First-principles data

- the gas-phase ion-pair formation e⁻ + 2-C5F8 → C2F5⁺ + CF3CC⁻ + e⁻, parent molecule: octafluoro-2-pentyne: B2GP-PLYP-D3(BJ)//ωB97X-D3(BJ) (remark: not checked against measurements) E_th (thermochemical, 0 K) 10.49 eV
- fragmentation of an isolated IrF3(NH2) molecule into IrF3⁻ and NH2 upon electron attachment: ωB97M-V//ωB97X-D3(BJ) (remark: not checked against measurements; a ground state's spin is unsure) E_th (thermochemical, 0 K) 0.09 eV
- NH2⁻ formation from TiCl2(NH2)2 by gas-phase DEA with loss of neutral TiCl2(NH2): CCSD(T)//ωB97X-D3(BJ) (remark: not checked against measurements; some of this molecule's thresholds have a large triples correction) E_th (thermochemical, 0 K) 2.88 eV
- gas-phase dissociative electron attachment e⁻ + SiMe2(OSiMe3)2 → (CH3)3SiOSi(CH3)2OSi(CH2)(CH3)2 + H⁻, parent molecule: octamethyltrisiloxane: r2SCAN-D4//ωB97X-D3(BJ) (remark: not checked against measurements) E_th (thermochemical, 0 K) 3.42 eV
- the gas-phase dissociative ionization e⁻ + SiCpMe → SiMe + Cp⁺ + 2 e⁻: ωB97M-V//ωB97X-D3(BJ) (remark: not checked against measurements) E_th (thermochemical, 0 K) 11.38 eV
- dissociative attachment process e + HCOCl → Cl⁻ + HCO in the gas phase: PBE0-D3(BJ)//ωB97X-D3(BJ) (remark: not checked against measurements) E_th (thermochemical, 0 K) 0.07 eV
- the gas-phase dissociative ionization e⁻ + TaCl4(OCH2CF3) → TaCl4⁺ + OCH2CF3 + 2 e⁻: PBE0-D3(BJ)//ωB97X-D3(BJ) (remark: not checked against measurements) E_th (thermochemical, 0 K) 11.02 eV
- the gas-phase dissociative ionization e⁻ + Ta(NEt)H3 → Ta(NEt)H2⁺ + H + 2 e⁻: B2GP-PLYP-D3(BJ)//ωB97X-D3(BJ) (remark: not checked against measurements) E_th (thermochemical, 0 K) 10.27 eV
- gas-phase dissociative electron attachment e⁻ + CuCp(CO) → CuCp⁻ + CO: B2GP-PLYP-D3(BJ)//ωB97X-D3(BJ) (remark: not checked against measurements; a structure keeps a stray imaginary mode) E_th (thermochemical, 0 K) 1.40 eV
- the gas-phase dissociative electron attachment e⁻ + BH2(OSiMe3) → BH(OSiMe3) + H⁻: ωB97M-V//ωB97X-D3(BJ) (remark: not checked against measurements) E_th (thermochemical, 0 K) 3.62 eV
- dissociative attachment process e + POCl → O⁻ + PCl in the gas phase: ωB97M-V//ωB97X-D3(BJ) (remark: not checked against measurements) E_th (thermochemical, 0 K) 5.15 eV
- dissociative electron attachment to gas-phase NH3 yielding NH2⁻ + H: B2GP-PLYP-D3(BJ)//ωB97X-D3(BJ) (remark: not checked against measurements) E_th (thermochemical, 0 K) 3.81 eV